First-principles data

HSE gives Ge on Al's site next to O on N's site in wurtzite AlN in P63mc (charge -1, spin 1/2, about C1 symmetry, nucleus: Al with 4 N at 1.87 to 1.90 Å, 5.04 Å from the atom with the most spin) (remark: this charge is never the stable one; the isotropic part lacks core polarization) a smallest-magnitude principal value of the ²⁷Al hyperfine tensor of 15.6 MHz, an intermediate-magnitude principal component of A(²⁷Al) of 15.7 MHz and a largest-magnitude principal value of the ²⁷Al hyperfine tensor of 18.8 MHz.